Simulation summary

tetragonal Sr₂CaPt₄Ge₃ (space group No. 115) | r2SCAN meta-GGA | mean Bader basin volume (Sr): 18.2 Å³ | mean Bader basin volume (Ca): 12.7 Å³ | mean Bader basin volume (Pt): 26.2 Å³ | mean Bader basin volume (Ge): 18.5 Å³
monoclinic Ba₂Ru₂Ge₂C (space group No. 12) | r2SCAN meta-GGA | mean Bader basin volume (Ba): 27.2 Å³ | mean Bader basin volume (Ru): 20.9 Å³ | mean Bader basin volume (Ge): 25.4 Å³ | mean Bader basin volume (C): 14.0 Å³
monoclinic Ba₄RhO (space group No. 10) | r2SCAN+rVV10 | mean Bader basin volume (Ba): 42.5 Å³ | mean Bader basin volume (Rh): 39.8 Å³ | mean Bader basin volume (O): 17.7 Å³
trigonal FePd₂ (space group No. 164) | r2SCAN meta-GGA | mean Bader basin volume (Fe): 11.3 Å³ | mean Bader basin volume (Pd): 15.6 Å³
ScPdAgZn (space group F-43m) | r2SCAN meta-GGA | mean Bader basin volume (Sc): 10.5 Å³ | mean Bader basin volume (Pd): 21.4 Å³ | mean Bader basin volume (Ag): 20.0 Å³ | mean Bader basin volume (Zn): 14.4 Å³
monoclinic Ba₃H₂As₄O₁₄ (space group No. 15) | r2SCAN meta-GGA | mean Bader basin volume (Ba): 24.7 Å³ | mean Bader basin volume (H): 1.4 Å³ | mean Bader basin volume (As): 8.0 Å³ | mean Bader basin volume (O): 17.0 Å³
monoclinic Li₂YBiS₄ (space group No. 10) | r2SCAN meta-GGA | mean Bader basin volume (Li): 4.0 Å³ | mean Bader basin volume (Y): 14.3 Å³ | mean Bader basin volume (Bi): 20.9 Å³ | mean Bader basin volume (S): 31.3 Å³
orthorhombic Rb₂AgCaCl₅ (space group No. 36) | r2SCAN+rVV10 | mean Bader basin volume (Rb): 26.6 Å³ | mean Bader basin volume (Ag): 22.9 Å³ | mean Bader basin volume (Ca): 13.4 Å³ | mean Bader basin volume (Cl): 32.5 Å³
cubic ScPt₂In (space group No. 225) | r2SCAN meta-GGA | mean Bader basin volume (Sc): 9.9 Å³ | mean Bader basin volume (Pt): 22.5 Å³ | mean Bader basin volume (In): 15.3 Å³
Sc5Ni4Cu (space group P4/mmm) | r2SCAN meta-GGA | mean Bader basin volume (Sc): 11.0 Å³ | mean Bader basin volume (Ni): 20.6 Å³ | mean Bader basin volume (Cu): 21.3 Å³
monoclinic Li₃RhNp₂Se₆ (space group No. 12) | r2SCAN meta-GGA | mean Bader basin volume (Li): 4.0 Å³ | mean Bader basin volume (Rh): 16.4 Å³ | mean Bader basin volume (Np): 21.5 Å³ | mean Bader basin volume (Se): 33.0 Å³
orthorhombic YRuCu (space group No. 63) | r2SCAN meta-GGA | mean Bader basin volume (Y): 15.3 Å³ | mean Bader basin volume (Ru): 21.4 Å³ | mean Bader basin volume (Cu): 16.1 Å³
Ba5Al5Bi (space group P-6m2) | r2SCAN meta-GGA | mean Bader basin volume (Ba): 31.1 Å³ | mean Bader basin volume (Al): 28.5 Å³ | mean Bader basin volume (Bi): 62.4 Å³
hexagonal ErRhIn (space group No. 189) | r2SCAN meta-GGA | mean Bader basin volume (Er): 16.1 Å³ | mean Bader basin volume (Rh): 24.4 Å³ | mean Bader basin volume (In): 21.3 Å³
rhombohedral AlCmO₃ (space group No. 167) | r2SCAN meta-GGA | mean Bader basin volume (Al): 3.1 Å³ | mean Bader basin volume (Cm): 15.6 Å³ | mean Bader basin volume (O): 11.4 Å³
tetragonal La₂Ni₄PtGe₃ (space group No. 115) | r2SCAN meta-GGA | mean Bader basin volume (La): 20.3 Å³ | mean Bader basin volume (Ni): 14.2 Å³ | mean Bader basin volume (Pt): 21.1 Å³ | mean Bader basin volume (Ge): 17.8 Å³
MnPt5Zn2 (space group I4/mmm) | r2SCAN meta-GGA | mean Bader basin volume (Mn): 9.9 Å³ | mean Bader basin volume (Pt): 17.5 Å³ | mean Bader basin volume (Zn): 9.9 Å³
monoclinic LaAcTh₂As₄ (space group No. 10) | r2SCAN+rVV10 | mean Bader basin volume (La): 23.6 Å³ | mean Bader basin volume (Ac): 26.1 Å³ | mean Bader basin volume (Th): 23.8 Å³ | mean Bader basin volume (As): 33.3 Å³
cubic Y₄GaAl₁₂ (space group No. 229) | r2SCAN meta-GGA | mean Bader basin volume (Y): 16.5 Å³ | mean Bader basin volume (Ga): 26.3 Å³ | mean Bader basin volume (Al): 19.9 Å³
tetragonal Ca₂PdCu₃As₄ (space group No. 115) | r2SCAN meta-GGA | mean Bader basin volume (Ca): 13.8 Å³ | mean Bader basin volume (Pd): 19.6 Å³ | mean Bader basin volume (Cu): 14.3 Å³ | mean Bader basin volume (As): 22.4 Å³
Y4CO (space group P2/m) | r2SCAN+rVV10 | mean Bader basin volume (Y): 22.7 Å³ | mean Bader basin volume (C): 20.6 Å³ | mean Bader basin volume (O): 14.1 Å³
monoclinic PdAg₅Au₂ (space group No. 8) | r2SCAN meta-GGA | mean Bader basin volume (Pd): 17.0 Å³ | mean Bader basin volume (Ag): 16.1 Å³ | mean Bader basin volume (Au): 19.3 Å³
YMg4Pd2 (space group P42/mnm) | r2SCAN meta-GGA | mean Bader basin volume (Y): 18.8 Å³ | mean Bader basin volume (Mg): 7.7 Å³ | mean Bader basin volume (Pd): 46.6 Å³
tetragonal La₂Rh₄Ge₃Sb (space group No. 115) | r2SCAN meta-GGA | mean Bader basin volume (La): 21.1 Å³ | mean Bader basin volume (Rh): 20.2 Å³ | mean Bader basin volume (Ge): 16.9 Å³ | mean Bader basin volume (Sb): 20.1 Å³